At the LAK on r²SCAN geometries level, a Ga atom (neighbours O at 1.82, 1.86, 1.86 and 1.86 Å; nearest metal In at 3.04 Å; 4.83 Å from the defect) at an O vacancy (charge +1; the missing O was bonded to 1 In, 2 Ga and 1 Zn; nearest metals Ga at 1.8 Å, Ga at 2.3 Å, In at 2.3 Å, Zn at 2.8 Å and Ga at 3.4 Å) in amorphous In-Ga-Zn oxide (In:Ga:Zn = 2:3:1) (remark: a learned potential made the glass; this form is never the stable one in HSE06) shows a s-projected atomic spin population (PAW sphere) of 0.002 electrons, a n$_p$↑ − n$_p$↓ within the atomic PAW sphere of 0.003 electrons and a n$_d$↑ − n$_d$↓ in the atom's PAW sphere of 0.001 electrons.
At the HSE06 on r²SCAN geometries level, an O atom (neighbours Ga at 1.83 Å (which has 4 O), Zn at 1.99 Å (4 O), In at 2.06 Å (4 O); 2.72 Å from the defect) at an O vacancy (charge +1; the missing O was bonded to 3 In; nearest metals In at 1.9 Å, In at 2.0 Å, In at 2.6 Å, Ga at 2.9 Å and In at 3.1 Å) in amorphous InGaZnO4 of low density (5.53 g/cm³) (remark: a learned potential made the glass; this form is never the stable one in HSE06) shows a s-projected atomic spin population (PAW sphere) of 0.006 electrons and a n$_p$↑ − n$_p$↓ within the atomic PAW sphere of 0.078 electrons.
According to DFT (r2SCAN), an O atom (neighbours Ga at 1.89 Å (which has 4 O), Ga at 1.93 Å (4 O), Ga at 2.00 Å (5 O); 2.53 Å from the defect) at an O vacancy (charge +1; the missing O was bonded to 3 Ga; nearest metals Ga at 1.8 Å, Ga at 1.8 Å, Ga at 2.8 Å, Ga at 3.1 Å and Ga at 3.6 Å) in Ga$_2$O$_3$ in the amorphous phase (remark: a learned potential made the glass; this form is never the stable one in HSE06) has a s-projected atomic spin population (PAW sphere) of 0.012 electrons and a n$_p$↑ − n$_p$↓ within the atomic PAW sphere of 0.083 electrons.
At the HSE06 on r²SCAN geometries level, an In atom (neighbours O at 2.05, 2.08 and 2.10 Å; H at 2.24 Å; nearest metal In at 2.97 Å; 2.11 Å from the defect) at an O vacancy holding one H (charge 0; as H on metal; the missing O was bonded to 2 In and 2 Zn; nearest metals Zn at 1.9 Å, Zn at 2.1 Å, In at 2.1 Å, In at 2.3 Å and In at 3.7 Å) in amorphous InGaZnO_x (In/Ga/Zn molar ratio 5/1/6) (remark: a learned potential made the glass; this form is never the stable one in HSE06) shows a s-projected atomic spin population (PAW sphere) of 0.046 electrons, a n$_p$↑ − n$_p$↓ within the atomic PAW sphere of 0.055 electrons and a n$_d$↑ − n$_d$↓ in the atom's PAW sphere of 0.008 electrons.
According to DFT (r2SCAN), an O atom (neighbours Ga at 1.86 Å (which has 4 O), Zn at 2.04 Å (4 O), In at 2.21 Å (5 O), In at 2.61 Å (4 O); 4.44 Å from the defect) at an O vacancy holding one H (charge 0; as H on metal; the missing O was bonded to 1 In, 1 Ga and 1 Zn; nearest metals Ga at 1.8 Å, Zn at 1.9 Å, In at 2.7 Å, Zn at 3.0 Å and Zn at 3.3 Å) in amorphous InGaZnO_x (In/Ga/Zn molar ratio 2/1/2) (remark: a learned potential made the glass; it may ionize in a larger cell; this form is never the stable one in HSE06) has a s-projected atomic spin population (PAW sphere) of 0.012 electrons and a n$_p$↑ − n$_p$↓ within the atomic PAW sphere of 0.036 electrons.
According to DFT (r2SCAN), an O atom (neighbours Ga at 1.87 Å (which has 4 O), Ga at 1.91 Å (5 O), Ga at 1.92 Å (5 O); 2.34 Å from the defect) at interstitial H (charge 0; as H on metal; nearest metals Zn at 1.7 Å, Zn at 2.6 Å, Ga at 2.9 Å, Ga at 3.2 Å and Zn at 3.3 Å) in amorphous In-Ga-Zn oxide (In:Ga:Zn = 1:2:1) (remark: a learned potential made the glass; the structure isn't a minimum in HSE06; this form is never the stable one in HSE06) has a s-projected atomic spin population (PAW sphere) of 0.003 electrons and a n$_p$↑ − n$_p$↓ within the atomic PAW sphere of 0.045 electrons.
According to HSE06 on r²SCAN geometries, a Zn atom (neighbours O at 1.92, 1.95 and 1.98 Å; H at 1.63 Å; nearest metal Zn at 2.82 Å; 1.63 Å from the defect) at an O vacancy holding two H (charge +1; as two H on metals; the missing O was bonded to 1 In and 3 Zn; nearest metals Zn at 1.9 Å, Zn at 2.1 Å, Zn at 2.2 Å, In at 2.4 Å and Zn at 3.0 Å) in amorphous In-Zn mixed oxide with a molar In-to-Zn ratio of 1:3 (remark: a learned potential made the glass; the structure isn't a minimum in HSE06; this form is never the stable one in HSE06) has a s-projected atomic spin population (PAW sphere) of 0.008 electrons, a n$_p$↑ − n$_p$↓ within the atomic PAW sphere of 0.022 electrons and a n$_d$↑ − n$_d$↓ in the atom's PAW sphere of 0.017 electrons.
At the LAK on r²SCAN geometries level, an O atom (neighbours In at 2.09 Å (which has 4 O), In at 2.10 Å (5 O), In at 2.27 Å (6 O), In at 2.52 Å (6 O); 2.82 Å from the defect) at an O vacancy (charge +1; the missing O was bonded to 4 In; nearest metals In at 2.0 Å, In at 2.3 Å, In at 2.6 Å, In at 3.4 Å and In at 3.9 Å) in amorphous In-Ga mixed oxide with a molar In-to-Ga ratio of 3:1 (remark: a learned potential made the glass; it may ionize in a larger cell; this form is never the stable one in HSE06) shows a s-projected atomic spin population (PAW sphere) of 0.006 electrons and a n$_p$↑ − n$_p$↓ within the atomic PAW sphere of 0.048 electrons.
According to LAK on r²SCAN geometries, an O atom (neighbours Ga at 1.84 Å (which has 5 O), Ga at 1.85 Å (3 O), Zn at 2.04 Å (5 O); 3.24 Å from the defect) at an O vacancy (charge +1; the missing O was bonded to 3 Ga; nearest metals Ga at 1.6 Å, Ga at 2.7 Å, Ga at 2.8 Å, Ga at 3.1 Å and Ga at 3.4 Å) in amorphous Ga-Zn oxide (Ga:Zn = 5:1) (remark: a learned potential made the glass; this form is never the stable one in HSE06) has a s-projected atomic spin population (PAW sphere) of 0.007 electrons and a n$_p$↑ − n$_p$↓ within the atomic PAW sphere of 0.069 electrons.
According to LAK on r²SCAN geometries, an In atom (neighbours O at 2.08, 2.09, 2.14, 2.22 and 2.23 Å; nearest metal Zn at 3.04 Å; 4.62 Å from the defect) at an O vacancy holding two H (charge +1; as H2; the missing O was bonded to 2 In and 2 Zn; nearest metals In at 2.1 Å, Zn at 2.3 Å, In at 2.6 Å, Zn at 3.0 Å and Ga at 3.4 Å) in amorphous In-Ga-Zn oxide (In:Ga:Zn = 1:1:2) (remark: a learned potential made the glass; it may ionize in a larger cell; this form is never the stable one in HSE06) has a s-projected atomic spin population (PAW sphere) of 0.003 electrons, a n$_p$↑ − n$_p$↓ within the atomic PAW sphere of 0.000 electrons and a n$_d$↑ − n$_d$↓ in the atom's PAW sphere of 0.000 electrons.
According to LAK on r²SCAN geometries, an O atom (neighbours Ga at 1.81 Å (which has 3 O), In at 2.12 Å (6 O), Ga at 2.12 Å (5 O); 5.46 Å from the defect) at an O vacancy holding one H (charge 0; as H on metal; the missing O was bonded to 1 In and 3 Zn; nearest metals Zn at 1.9 Å, Zn at 2.2 Å, In at 2.2 Å, Zn at 2.4 Å and Zn at 3.2 Å) in amorphous InGaZnO_x (In/Ga/Zn molar ratio 2/1/3) (remark: a learned potential made the glass; it may ionize in a larger cell; this form is never the stable one in HSE06) has a s-projected atomic spin population (PAW sphere) of 0.005 electrons and a n$_p$↑ − n$_p$↓ within the atomic PAW sphere of 0.064 electrons.
According to HSE06 on r²SCAN geometries, a Zn atom (neighbours O at 1.97, 2.00, 2.03 and 2.08 Å; nearest metal Ga at 3.02 Å; 4.73 Å from the defect) at an O vacancy (charge +1; the missing O was bonded to 1 Ga and 3 Zn; nearest metals Zn at 1.7 Å, Zn at 1.9 Å, Zn at 2.2 Å, Zn at 2.9 Å and Ga at 2.9 Å) in amorphous InGaZnO_x (In/Ga/Zn molar ratio 1/3/6) (remark: a learned potential made the glass; this form is never the stable one in HSE06) has a s-projected atomic spin population (PAW sphere) of 0.002 electrons, a n$_p$↑ − n$_p$↓ within the atomic PAW sphere of 0.001 electrons and a n$_d$↑ − n$_d$↓ in the atom's PAW sphere of 0.001 electrons.